Calculated properties

[r²SCAN] amorphous In-Ga oxide (In:Ga = 1:2), Ga atom (bonded to 4 O; to 5 O without the defect; 2.52 Å from the defect) at an O vacancy holding one H (charge +1; as H on metal; the missing O was bonded to 1 In and 2 Ga; nearest metals Ga at 1.9 Å, In at 2.3 Å, Ga at 2.5 Å, Ga at 2.8 Å and Ga at 3.5 Å) (remark: not checked against measurements; a learned potential made the glass; without the cell's charged background, about 0.2 eV higher per unit of positive charge; with the core hole its sign may differ): initial-state Ga 1s binding-energy shift (relative to its element's mean in the defect-free film) = 0.40 eV, initial-state Ga 1s binding-energy shift (relative to the same atom without the defect) = 0.54 eV
[r²SCAN] Si replacing Al near the interface of an amorphous Al2O3 layer on amorphous SiO2, 1.7 Å into the amorphous Al2O3 from interface 2, at a site bonded to 4 O, Fermi level at the VBM of amorphous Al2O3, against Si and fcc Al (remark: one site in one model; includes a wider rearrangement of the stack; not converged with the cell's size; not checked against measurements): formation energy (charge +1) = -1.17 eV
[HSE06] 4H-SiC (P63mc), complex formed by vanadium incorporated on the Si sublattice and a C monovacancy, on the hexagonal site of C and the quasi-cubic site of Si, magnetic moment 1 μB at charge +2 and 2 μB at charge +1, metastable configuration at charge +1: transition level above valence band (+2/+1) = 0.41 eV, transition level below conduction band (+2/+1) = 2.73 eV
[LAK on r2SCAN geometries] In-Zn-O in the amorphous phase (In:Zn at. ratio 1:2), O atom (bonded to 2 In and 2 Zn; 3.33 Å from the defect) at an O vacancy holding one H (charge -1; as H on metal; the missing O was bonded to 5 Zn; nearest metals Zn at 1.8 Å, Zn at 1.9 Å, Zn at 2.1 Å, Zn at 2.2 Å and Zn at 2.3 Å) (remark: such values missed their lab check; a learned potential made the glass; it may ionize in a larger cell; metals trap two of the electrons, and in HSE06 such forms are almost never as stable as charge +1): quadrupole coupling C_Q of ¹⁷O = 1.01 MHz
[r2SCAN+rVV10//rev-vdW-DF2] reaction Ru(dmpd)2* + O* → Ru(CH3C(CH)CHC(CH2)CH3)(dmpd)* + OH* on Ru(10-15) precovered with 5.9 O per nm², 1.69 nm² cell, dmpd: 2,4-dimethylpentadienyl (remark: the same calculation in rev-vdW-DF2 missed its lab check on clean surfaces' barriers; the layer rearranges into a higher form than its reference, and a lower one may exist; the search may have missed a lower arrangement of the layer; it binds differently on the clean surface; the clean surface's cell may differ in width): energy of the transition state less that on the clean surface, both relative to the gas = 2.98 eV
[HSE06] tetragonal rutile SnO2, point defect Pt(i), at the lowest point of the migration energy curve (remark: not checked against measurements): lowest principal value of the elastic dipole (positive if it expands the crystal) (charge +2, Fermi level at the valence band top) = 7.8 eV, middle principal value of the elastic dipole (positive if it expands the crystal) (charge +2, Fermi level at the valence band top) = 19.1 eV, highest principal value of the elastic dipole (positive if it expands the crystal) (charge +2, Fermi level at the valence band top) = 28.4 eV
[PBEsol on rescaled r2SCAN geometries] TiSi (Pnma), P hopping between interstitial positions (remark: not checked against measurements): migration barrier for diffusion in three dimensions (without zero-point energy) = 2.25 eV, migration barrier for diffusion in three dimensions (with zero-point energy from r2SCAN) = 2.24 eV
[r2SCAN ΔSCF on r2SCAN+rVV10 geometries] clean Cu(100), surface Cu atom (bonded to 8 Cu, and to Si of the adsorbate; level with the adsorbate-free surface's top heavy atom; one of 2 alike) beside reacted Si2H6 (split into 2 × SiH3 (on Cu)), surface concentration Γ = 0.99 nm⁻² (remark: its lab check passed, but had no case like this; other products may be lower): core-level Cu 2p3/2 binding energy (from the Fermi level, calibrated to one measured line) = 932.80 eV, core-level Cu 2p3/2 binding-energy shift (relative to the substrate's own line) = 0.00 eV, initial-state part of the Cu 2p3/2 shift (relative to the substrate's own line) = -0.12 eV, final-state (screening) part of the Cu 2p3/2 shift (relative to the substrate's own line) = 0.12 eV
[ωB97X-D3(BJ)] the gas-phase abstraction Ru(EtCp)(dmpd) + F → Ru(CH3C(CH2)CHC(CH2)CH2)(EtCp) + HF, dmpd: 2,4-dimethylpentadienyl: Hirshfeld charge on the Ru in the first product = 0.41 e, F-H distance (new bond in the second product) = 0.93 Å, F-H Mayer bond order (new bond in the second product) = 0.97, Hirshfeld charge on the F in the second product = -0.22 e
[PBEsol with a finer k-mesh on r2SCAN+rVV10 geometries] a shorted capacitor of polar (Pca21) HfO2 (001) between Mo(110) electrodes, 8 cation planes thick, bcc Mo strained to fit the film, abrupt single-domain model, polarization counted from cubic fluorite, with 1 O added for each outermost cation at its top interface, at the bottom electrode (remark: the same calculation in r2SCAN+rVV10 missed its lab check; includes any change in the interface's bonding): change in the electron barrier on polarization switching (pointing away from the electrode minus toward it) = -0.47 eV
[LAK on r2SCAN geometries] In-Zn-O in the amorphous phase (In:Zn at. ratio 1:1), O atom (bonded to 4 In and 1 Zn; to 3 In and 1 Zn without the defect; 2.96 Å from the defect) at an O vacancy holding one H (charge -1; as H on metal; the missing O was bonded to 3 In; nearest metals In at 2.1 Å, In at 2.2 Å, In at 2.3 Å, Zn at 3.1 Å and Zn at 3.2 Å) (remark: such values missed their lab check; a learned potential made the glass; it may ionize in a larger cell; metals trap two of the electrons, and in HSE06 such forms are almost never as stable as charge +1): quadrupole coupling C_Q of ¹⁷O = -1.51 MHz
[r²SCAN] carbon at a Σ13 (510)[001] symmetrical tilt grain boundary in body-centered cubic tungsten, areal solute density 1.3 atoms/nm² (remark: this method missed its lab check): segregation energy from its most stable site in bulk W (negative if bound) (most stable site) = -3.12 eV
[optB88-vdW//rev-vdW-DF2] Ir(acac)2* + O* → Ir(acac)* + CH3C(O)2CHC(CH3)O* on Ir(100), acac: acetylacetonate (remark: this method puts whole depositions too far uphill): reaction energy (each species adsorbed separately) = 0.06 eV
[r2SCAN on r2SCAN+rVV10 geometries] amorphous HfAl2O5 network, one Kr atom, lowest-energy solute site in one amorphous cell, centred 2.19 Å from the nearest atom of the solute-free host, minimum solute–host separation r(Kr–O) = 2.75 Å (remark: not checked against measurements; a learned potential made the glass): solution energy (from the free gas, negative if bound) = 2.01 eV
[HSE06] Si2N2O (Cmc21), B on Si's site next to N on O's site, charge -1, spin 1/2, about C1 symmetry, nucleus: Si with 1 O at 1.63 Å and 3 N at 1.70 to 1.75 Å, 3.93 Å from the atom with the most spin (remark: the isotropic part lacks core polarization): isotropic ²⁹Si hyperfine coupling a = -7.58 MHz, axial ²⁹Si hyperfine coupling b (A∥ = a + 2b) = -0.90 MHz
[r2SCAN+rVV10] interstitial B at the coincidence interface of tetragonal MoSi2(110) with two sheets of graphene, area per solute 0.71 nm², commensurate at 4:13 surface cells, twist angle of 13.9°, in-plane strains of 2.1% and 1.8% in the graphene (remark: not checked against measurements; an idealized interface, with no sites tried inside the graphene): segregation energy from an interstitial site in bulk MoSi2 (negative if bound) (most stable site) = -1.46 eV
[binary-encounter-Bethe (BEB) theory on G0W0 levels//ωB97X-D3(BJ)] gaseous BMe3(NHMe2), name: (dimethylamine)trimethylboron (remark: not checked against measurements): total electron-impact ionization cross section at 70 eV = 21.3 Å², total electron-impact ionization cross section at 100 eV = 20.5 Å², total electron-impact ionization cross section at 200 eV = 16.0 Å², total electron-impact ionization cross section at 500 eV = 9.30 Å², total electron-impact ionization cross section at 1000 eV = 5.60 Å²
[r2SCAN with half a core hole] Ga-Zn-O in the amorphous phase (Ga:Zn at. ratio 2:1), O atom (neighbours Ga at 1.93 Å (which has 4 O), Ga at 2.01 Å (4 O), Zn at 2.10 Å (4 O), Zn at 2.12 Å (4 O); 2.54 Å from the defect) at an O vacancy (charge +2; the missing O was bonded to 2 Ga and 1 Zn; nearest metals Ga at 2.0 Å, Ga at 2.4 Å, Zn at 2.9 Å, Ga at 3.0 Å and Zn at 3.7 Å) (remark: such values missed their lab check; a learned potential made the glass; includes a lasting rearrangement of the glass): shift of the onset of the O K-edge absorption (relative to the same atom without the defect) = 0.35 eV, shift of the centroid of the O K-edge absorption (relative to the same atom without the defect) = -0.25 eV
[HISS] wurtzite GaN (P63mc), F on N's site next to Ge on Ga's site, net spin 1 μB at charge +2 and 0 μB at charge +1 (remark: one charge is never the lowest (negative U); the pair isn't bound at some charges; from an extrapolated curve; such barriers missed their lab check, and real ones can be far lower): classical capture barrier from the configuration-coordinate curves (electron capture at charge +2) = 0.31 eV
[r2SCAN-D4//ωB97X-D3(BJ)] encounter complex in the gas-phase protolytic reaction of AlF2I with HI yielding AlFI2 and HF, in the singlet electronic state (remark: not checked against measurements): enthalpy at 298 K relative to the separated reactants = -38.0 kJ/mol
[optB86b-vdW on r2SCAN geometries] NiSi2 (Fm-3m), Pd migration by the vacancy mechanism, on Si's site, paired with a vacancy of Si (remark: the same calculation in r2SCAN missed its lab check; a lower, disordered structure isn't counted; may not be converged with the cell's size): activation energy of diffusion at a fixed vacancy concentration = 1.81 eV
[r2SCAN ΔSCF on r2SCAN+rVV10 geometries] bare, unpassivated (111) Cu2O, O atom (in C5HF6O2; bonded to C, and to Cu of the surface; one of 2 alike) of reacted hexafluoroacetylacetone (enol) (split into C5HF6O2 (on Cu) and H (on O)), surface concentration Γ = 0.81 nm⁻² (remark: its lab check passed, but had no case like this; another termination may be more stable; the surface is metastable, as it has a lower form; includes a rearrangement of the slab; other products may be lower; less sure, as electrons probably drifted into a level that the hole pulls down): core-level O 1s binding energy (from the vacuum level of the adsorbate-free surface, calibrated to one measured line) = 537.35 eV, core-level O 1s binding-energy shift (relative to the substrate's own line) = 1.62 eV, final-state (screening) part of the O 1s shift (relative to the substrate's own line) = 1.00 eV
[r²SCAN] a-In–Ga–Zn–O with cation ratio In:Ga:Zn = 1:3:6, O atom (bonded to 2 In and 2 Zn; 3.18 Å from the defect) at interstitial H (charge +1; as a hydroxyl; nearest metals Zn at 2.4 Å, Zn at 2.4 Å, Zn at 2.5 Å, In at 2.8 Å and Ga at 2.8 Å) (remark: not checked against measurements; a learned potential made the glass; includes a lasting rearrangement of the glass; without the cell's charged background, about 0.2 eV higher per unit of positive charge; with the core hole its sign may differ): initial-state O 1s binding-energy shift (relative to its element's mean in the defect-free film) = 0.09 eV, initial-state O 1s binding-energy shift (relative to the same atom without the defect) = 0.17 eV
[DD-PBE0] amorphous indium gallium zinc oxide (In:Ga:Zn = 1:4:1 in atomic ratio) with interstitial oxygen, site that relaxes to a peroxide ion in charge state 0, with one O bonded to Ga at 1.90 Å and Zn at 2.00 Å and the second O to two Ga at 2.00 and 2.18 Å, EF = E_CBM, μ referenced to ½O2 (remark: a learned potential made the glass; not checked against measurements, and a related check on crystals missed; one site in one model; a lower form exists): formation energy (charge -2) = -3.13 eV
[PBEsol on HSE06 geometries] theta-Al2O3 (C2/m), V(Al)–H(i) complex, charge +1, spin 3/2, on the Al site with 4 O at a mean 1.77 Å, about Cs symmetry, nucleus: Al with 6 O at 1.84 to 1.96 Å, part of the defect, 3.49 Å from the atom with the most spin: quadrupole coupling eQVzz/h of ²⁷Al = -6.86 MHz, net spin on the atom (in its Voronoi cell) = -0.011 electrons
[B3LYP-D4/C-PCM] Si-N bond cleavage in Si(NH2)3-N(SiH3)2 (silicon nitride cluster model) by H2O2 in water, O-O bond of H2O2 retained, with 3 extra explicit water molecules and 1 M etchant, via an associative route (remark: this method missed its lab check; probably overstates the barrier, as another protonated group would leave first; rough, as its top isn't a saddle; ωB97M-V's Si-N barriers are far below those from measured etch rates): Gibbs energy rise at 25 °C (between the two points that set ωB97M-V's barrier) = 83.1 kJ/mol
[ωB97M-V//PBE0-D3(BJ)] gas-phase reaction Ti(CF3)(OMe)3 → Ti(OMe)3 + CF3: Gibbs energy of reaction at 700 K and 1 bar = 113 kJ/mol
[RPBE//r2SCAN+rVV10] pristine monoclinic ZrO2(-111), ligand transfer O* + BF3 → O-BF2* + F*, which hands F to a top Zr atom (originally bonded to 6 O), 1.33 nm² surface cell (remark: not checked against measurements; a higher saddle may lie on the way; the ligand ends on another atom; the saddle covers only a later part of the step): activation barrier (from the adsorbed state) = 0.11 eV, transition-state energy (relative to the separated reactants) = -1.07 eV
[RPBE on r2SCAN geometries] Nb2N (P-31m), Pd migration by the vacancy mechanism, on Nb's site, paired with a vacancy of Nb (remark: not checked against measurements): solute-vacancy binding energy (positive if they attract) = 0.25 eV
[binary-encounter-Bethe (BEB) theory on Hartree-Fock orbitals with an ωB97M-V threshold] gaseous FeOF2, name: difluorooxoiron (remark: not checked against measurements; its ionization threshold is unsure): total electron-impact ionization cross section at 12 eV = 0.00149 Å², total electron-impact ionization cross section at 15 eV = 0.0662 Å²
[r²SCAN] amorphous Ga2O3, O atom (bonded to 3 Ga; 2.92 Å from the defect) at interstitial H (charge -1; as a hydroxyl; nearest metals Ga at 2.4 Å, Ga at 2.6 Å, Ga at 2.8 Å, Ga at 2.8 Å and Ga at 2.9 Å) (remark: such values missed their lab check; a learned potential made the glass; metals trap two of the electrons): quadrupole coupling C_Q of ¹⁷O = 4.86 MHz, field-gradient asymmetry η = 0.85
[PBEsol] clean (2 × 1) Si(001) surface, band of the As-H stretch of AsH2 bonded to Si (the higher in wavenumber of 2 such; one mode per cell) at the reacting site after the step AsH3(g) → AsH2* + H* (at the two atoms of one dimer (bare Si and bare Sn)), cell area 2.4 nm² (remark: the product may have lower forms): harmonic wavenumber = 2068 cm-1